DFT results

compound	symmetry	theory	result
Sr6PtP2N	P2_1/c	r2SCAN+rVV10	electric field gradient (EFG) Vzz at phosphorus nuclei 1.90 ×10²¹ V/m²; EFG asymmetry (P) 0.94; electric field gradient (EFG) Vzz at nitrogen nuclei 1.40 ×10²¹ V/m²; EFG asymmetry (N) 0.98; magnitude of CQ(N) 0.692 MHz; highest-frequency N NQR line 0.687 MHz
Fe3Rh3Pt2	Pmmm	r2SCAN meta-GGA	magnetic moment 0.4 μB per atom
Ca2NiGe3	Fmmm	r2SCAN meta-GGA	bulk modulus 66 GPa
Na4WO5	P-1	r2SCAN meta-GGA	C11 164 GPa; C12 25.1 GPa; C13 34.1 GPa; C22 140 GPa; C23 30.6 GPa; C33 149 GPa
Hf5NbIn2	I4/mmm	r2SCAN meta-GGA	width of the hyperbolic region 0.00 eV; ⟨ε2^inter⟩ (800–2500 nm) 30
La2ScTiS6	P2_1/c	r2SCAN meta-GGA	TCW 11 K
Sr3CuTa2O9	C2/m	r2SCAN+U	Cu-projected spin moment magnitude from a calculation with spin-orbit coupling 0.75 μB
Cs4AgAuSb2	C2/m	r2SCAN+rVV10	electron effective mass at 4° from the normal to the bc plane 0.39 m_0; effective mass of electrons at an angle of 4° to the crystallographic c axis 0.48 m_0; effective electron mass in the b direction 0.56 m_0
EuPtH6	R-3m	r2SCAN meta-GGA	calculated band gap 0.0 eV
La4N2Te2Se	C2/m	r2SCAN+rVV10	E_form -2.0 eV/atom
Ti5ZnAl2	I4/mmm	r2SCAN meta-GGA	L* value 77; CIELAB a* (+ red, − green) 1; CIELAB yellow-blue coordinate b* -2; CIELAB chroma C* 2
BaNi2Sb2	I4/mmm	r2SCAN meta-GGA	imaginary dielectric function ε2 (interband only) at 0.5 eV 21; imaginary dielectric function ε2 (interband only) at 0.75 eV 25; imaginary dielectric function ε2 (interband only) at 1 eV 30; imaginary dielectric function ε2 (interband only) at 1.25 eV 24; imaginary dielectric function ε2 (interband only) at 1.5 eV 12; imaginary dielectric function ε2 (interband only) at 2 eV 8.8
Sr2YS3	Fddd	r2SCAN+rVV10	Sr 4d projected DOS at the Fermi level (states/eV per Sr atom) 0.34; Y 4d projected DOS at the Fermi level (states/eV per Y atom) 0.80; S 3p projected DOS at the Fermi level (states/eV per S atom) 0.044
Y3FeC3	Cmcm	r2SCAN meta-GGA	Y 4d projected DOS at the Fermi level (states/eV per Y atom) 0.41; Fe 3d projected DOS at the Fermi level (states/eV per Fe atom) 0.38; C 2p projected DOS at the Fermi level (states/eV per C atom) 0.14
Mg6ZnSn	Amm2	r2SCAN meta-GGA	ρλ product along the least favorable axis 13.3 ×10⁻¹⁶ Ω m²
C7H9NO3	P2_1/c	r2SCAN+rVV10	average Bader volume per C atom 10.0 Å3; average Bader volume per H atom 4.4 Å3; average Bader volume per O atom 16.2 Å3; average Bader volume per N atom 15.6 Å3
La3AsS6	Cmc2_1	r2SCAN+rVV10 shifted to the HSE06 gap	static refractive index n(0) 2.50; electronic dielectric constant 6.23; refractive index at 589 nm 2.69; optical anisotropy Δn in the long-wavelength limit 0.008; optical birefringence at 589 nm 0.055; Abbe number Vd 8.1
YZrIr	Pnma	r2SCAN meta-GGA	bare plasma frequency ωpl 2.45 eV; RMS Fermi velocity 2.43 ×10⁵ m/s; electrical resistivity times electron MFP 21.9 ×10⁻¹⁶ Ω m²; ωp,min 2.06 eV; largest principal value of ωp 3.02 eV; ρλ along the most favorable axis 15.1 ×10⁻¹⁶ Ω m²
Fe2IrB	Cmcm	r2SCAN meta-GGA	Fe–B nearest-neighbor distance 2.12 Å; Ir–B nearest-neighbor distance 2.17 Å
ordered Cd0.5Zn0.5SnAs2	I-4	r2SCAN+rVV10	electron DOS mass mde 0.018 m_0; effective density of states in the conduction band at 300 K 5.8e+16 cm⁻³; splitting between the lowest and second-lowest conduction bands 1.30 eV; hole eff. mass 0.41 m_0; valence-band density-of-states effective mass 1.4 m_0; valence band effective density of states Nv at 300 K 3.9e+19 cm⁻³
RbNaMgP2O7	Cmc2_1	r2SCAN meta-GGA	Rb 4p electron count per atom (filled states) 6.0; band center ε_4p − E_VBM of occupied Rb states -8.80 eV; P 3p electron count per atom (filled states) 1.1; band center ε_3p − E_VBM of occupied P states -5.02 eV; O 2p electron count per atom (filled states) 5.1; band center ε_2p − E_VBM of occupied O states -2.70 eV
BaGaF5	P2_12_12_1	HSE06 hybrid DFT	calculated minimum direct band gap 8.54 eV; calculated band gap with SOC 8.53 eV
BiTi8O7	Cmmm	r2SCAN meta-GGA	average partial charge on bismuth by Bader partitioning -0.99 e; average partial charge on titanium by Bader partitioning 1.33 e; average partial charge on oxygen by Bader partitioning -1.38 e
LaNi3AuGa	P2/m	r2SCAN meta-GGA	bulk modulus 132 GPa